Q: What does r2SCAN+rVV10 give for GdAt2Cl in C2/m?
A: The mean Gd Bader volume is 18.1 Å³, the mean At Bader volume is 55.7 Å³ and the mean Cl Bader volume is 35.4 Å³.

Task: estimate the HSE06 result for LiCa4B3N6 in Im-3m.
Answer: theoretical energy band gap 3.35 eV